Relaxed structures from a DFT study of these cases:
- dicarbonyl(methylcyclopentadienyl)(nitrosyl)molybdenum adsorbed on a full inhibitor layer of aniline (bound by aniline → C6H6N* + ½ H2; 2.7 per nm²) on bare W(110)
- the reaction Mo(MeCp)(CO)2(NO) → O* + C8H7MoNO2* (Mo(MeCp)(CO)2(NO) = dicarbonyl(methylcyclopentadienyl)(nitrosyl)molybdenum) at a full inhibitor layer of aniline (bound by aniline → C6H6N* + ½ H2; 2.7 per nm²) on bare W(110)
- dicarbonyl(methylcyclopentadienyl)(nitrosyl)molybdenum adsorbed on a full inhibitor layer of aniline (bound by aniline → C6H6N* + ½ H2; 2.7 per nm²), less one molecule per cell, on bare W(110)
- the reaction Mo(MeCp)(CO)2(NO) → O* + C8H7MoNO2* (Mo(MeCp)(CO)2(NO) = dicarbonyl(methylcyclopentadienyl)(nitrosyl)molybdenum) at a full inhibitor layer of aniline (bound by aniline → C6H6N* + ½ H2; 2.7 per nm²), less one molecule per cell, on bare W(110)

They can include metastable forms and reference structures, such as a clean host or a free molecule. Learned potentials proposed many of the starting structures, and made any amorphous part.

A slab (C26H25MoN4O3W84), relaxed in r2SCAN+rVV10 with the first 42 atoms held:
143
Lattice="12.9382 0 0 -5.9863 11.47 0 0 0 27.5" pbc="T T F"
W 3.862 0.273 6
W 11.586 0.819 6
W 6.373 1.365 6
W 1.159 1.912 6
W 8.883 2.458 6
W 3.669 3.004 6
W -1.545 3.55 6
W 6.179 4.096 6
W 0.965 4.643 6
W 8.69 5.189 6
W 3.476 5.735 6
W -1.738 6.281 6
W 5.986 6.827 6
W 0.772 7.374 6
W 8.497 7.92 6
W 3.283 8.466 6
W -1.931 9.012 6
W 5.793 9.558 6
W 0.579 10.104 6
W -4.635 10.651 6
W 3.09 11.197 6
W 0 0 8.235
W 7.724 0.546 8.235
W 2.51 1.092 8.235
W 10.235 1.639 8.235
W 5.021 2.185 8.235
W -0.193 2.731 8.235
W 7.531 3.277 8.235
W 2.317 3.823 8.235
W 10.042 4.37 8.235
W 4.828 4.916 8.235
W -0.386 5.462 8.235
W 7.338 6.008 8.235
W 2.124 6.554 8.235
W -3.09 7.101 8.235
W 4.635 7.647 8.235
W -0.579 8.193 8.235
W 7.145 8.739 8.235
W 1.931 9.285 8.235
W -3.283 9.832 8.235
W 4.441 10.378 8.235
W -0.772 10.924 8.235
W 3.875 0.272 10.434
W 3.286 8.453 10.436
W 0.591 10.102 10.427
W 3.112 11.168 10.423
W 11.59 0.839 10.455
W 6.361 1.361 10.465
W 1.153 1.921 10.527
W 8.888 2.457 10.478
W 3.646 3.006 10.477
W -1.534 3.591 10.484
W 6.209 4.079 10.469
W 0.966 4.642 10.506
W 8.698 5.19 10.481
W 3.465 5.737 10.479
W -1.758 6.298 10.455
W 5.995 6.817 10.466
W 0.747 7.37 10.464
W 8.482 7.914 10.486
W -1.935 9.016 10.474
W 5.803 9.554 10.51
W -4.63 10.657 10.492
W 7.846 0.518 12.601
W 10.254 1.695 12.597
W 10.014 4.378 12.622
W 4.85 4.853 12.631
W 2.106 6.562 12.622
W -0.608 8.25 12.594
W -3.293 9.842 12.602
W 4.405 10.416 12.581
W 2.64 1.058 12.699
W 5.035 2.15 12.651
W -0.191 2.752 12.669
W 7.522 3.261 12.716
W 7.332 6.004 12.709
W -3.123 7.142 12.71
W 4.625 7.62 12.714
W 7.079 8.749 12.683
W 1.93 9.237 12.669
W -0.686 10.932 12.694
W 12.808 0.021 12.815
W -0.443 5.541 12.784
W 2.303 3.875 12.854
N 6.26 2.116 14.378
N 1.017 3.057 14.424
N 2.605 5.555 14.399
C 6.59 0.711 14.558
C 1.023 1.659 14.645
C 3.976 5.964 14.594
C -5.088 10.333 14.595
C -3.73 10.992 14.579
O -0.255 5.483 14.719
C 0.047 9.769 14.727
C 2.425 10.498 14.732
C 8.001 0.432 14.771
C 2.302 0.983 14.811
C 4.91 4.874 14.81
C 6.327 5.206 14.83
C 1.473 9.427 14.849
C -0.411 11.155 14.837
C 6.781 6.563 14.886
C 4.364 7.33 14.893
O -3.158 7.449 14.886
C 5.775 7.634 14.855
H 7.889 9.293 14.937
C -0.212 1.015 14.998
H -0.635 9.019 15.14
H 3.44 10.305 15.093
H -2.96 10.437 15.123
C 6.688 11.08 15.058
H 6.024 2.6 15.245
H 0.52 3.586 15.162
H 7.007 4.467 15.238
H 2.002 5.575 15.221
H 8.607 1.155 15.308
H 11.887 1.632 15.297
H 4.537 4.006 15.346
H 7.691 6.753 15.44
H 3.666 8.004 15.371
H 1.721 8.556 15.446
H 6.048 8.556 15.353
H -1.271 11.405 15.448
H 2.99 1.399 15.541
H 5.843 10.573 15.505
C -2.87 6.534 15.64
N -0.792 4.796 15.731
H 8.319 3.371 16.513
Mo -2.209 5.281 16.848
H 10.681 2.176 16.955
C 9.024 3.641 17.287
C -1.445 7.015 17.352
C 10.267 2.988 17.534
H 7.105 5.67 17.528
O -1.028 8.078 17.551
C 8.829 4.638 18.286
C 7.611 5.481 18.475
C 10.871 3.608 18.643
H 7.861 6.443 18.924
H -1.108 3.361 19.072
C 9.991 4.64 19.091
H 6.898 4.982 19.138
H 10.168 5.297 19.93

A slab (C26H25MoN4O3W84), relaxed in r2SCAN+rVV10 with the first 42 atoms held:
143
Lattice="12.9382 0 0 -5.9863 11.47 0 0 0 27.5" pbc="T T F"
W 3.862 0.273 6
W 11.586 0.819 6
W 6.373 1.365 6
W 1.159 1.912 6
W 8.883 2.458 6
W 3.669 3.004 6
W -1.545 3.55 6
W 6.179 4.096 6
W 0.965 4.643 6
W 8.69 5.189 6
W 3.476 5.735 6
W -1.738 6.281 6
W 5.986 6.827 6
W 0.772 7.374 6
W 8.497 7.92 6
W 3.283 8.466 6
W -1.931 9.012 6
W 5.793 9.558 6
W 0.579 10.104 6
W -4.635 10.651 6
W 3.09 11.197 6
W 0 0 8.235
W 7.724 0.546 8.235
W 2.51 1.092 8.235
W 10.235 1.639 8.235
W 5.021 2.185 8.235
W -0.193 2.731 8.235
W 7.531 3.277 8.235
W 2.317 3.823 8.235
W 10.042 4.37 8.235
W 4.828 4.916 8.235
W -0.386 5.462 8.235
W 7.338 6.008 8.235
W 2.124 6.554 8.235
W -3.09 7.101 8.235
W 4.635 7.647 8.235
W -0.579 8.193 8.235
W 7.145 8.739 8.235
W 1.931 9.285 8.235
W -3.283 9.832 8.235
W 4.441 10.378 8.235
W -0.772 10.924 8.235
W -1.524 3.526 10.423
W 0.994 4.628 10.44
W 8.667 5.197 10.434
W 3.273 8.461 10.443
W 3.128 11.183 10.441
W 3.875 0.274 10.453
W 11.603 0.828 10.466
W 6.363 1.375 10.467
W 1.162 1.915 10.523
W 8.888 2.452 10.468
W 3.654 3.012 10.489
W 6.204 4.105 10.488
W 3.463 5.748 10.475
W -1.757 6.284 10.478
W 5.974 6.831 10.452
W 0.739 7.391 10.454
W 8.492 7.911 10.524
W -1.923 9.022 10.52
W 5.805 9.555 10.509
W 0.583 10.099 10.456
W -4.632 10.669 10.476
W 10.024 4.296 12.55
W 7.857 0.543 12.615
W -0.419 5.476 12.572
W 2.08 6.583 12.592
W 4.422 10.414 12.595
W 2.635 1.07 12.707
W 10.278 1.663 12.74
W 5.05 2.197 12.674
W -0.169 2.757 12.686
W 7.52 3.28 12.705
W 4.828 4.874 12.657
W 4.615 7.645 12.707
W 7.091 8.761 12.658
W 1.894 9.256 12.666
W -3.258 9.868 12.663
W -0.659 10.997 12.704
W 12.85 0.003 12.813
W 2.253 3.917 12.835
W 7.315 6.037 12.815
W -3.121 7.033 12.771
W -0.638 8.276 12.851
C 8.766 5.138 14.023
N -1.104 6.644 13.962
O -2.572 8.568 13.979
C 10.807 3.247 14.28
N 6.276 2.206 14.398
N 1.066 3.042 14.435
N 2.503 5.622 14.394
C 6.587 0.801 14.575
C 3.867 6.037 14.583
C 1.13 1.649 14.68
C -4.884 10.304 14.669
C 2.375 10.54 14.705
C -3.574 11.045 14.655
C 7.985 0.484 14.773
C 4.786 4.951 14.85
C -0.029 9.893 14.812
C 2.417 1.029 14.851
O 10.338 2.192 14.872
C 6.178 5.294 14.929
C 4.248 7.404 14.9
C 5.646 7.715 14.894
C 1.392 9.491 14.856
C -0.428 11.288 14.872
C -0.072 0.952 15.014
C 6.646 6.648 14.96
H -4.817 9.273 15.026
H 0.559 3.576 15.135
Mo -1.996 5.204 15.06
H 3.387 10.327 15.068
C 6.874 11.024 15.082
H 1.912 5.673 15.22
H -2.783 10.524 15.182
H 8.614 1.193 15.294
H 11.992 1.496 15.339
H 6.06 2.698 15.265
O 8.92 4.931 15.307
H 3.523 8.087 15.318
H 5.923 8.661 15.34
H -0.735 9.203 15.274
H 4.692 0.124 15.442
H 4.401 4.085 15.379
H 6.843 4.559 15.36
H 3.13 1.5 15.521
H 7.542 6.835 15.543
H 1.637 8.636 15.481
H 6.029 10.515 15.525
H -0.2 7.26 16.398
H 0.686 4.731 16.586
C -0.329 5.063 16.736
C -0.779 6.409 16.72
C -2.13 6.43 17.133
C -1.413 4.251 17.188
H -2.764 7.302 17.203
H -1.401 3.177 17.303
C -2.51 5.09 17.46
H 8.86 3.655 17.659
H 8.318 5.335 17.711
C 9.116 4.656 18.008
H 9.166 4.637 19.101
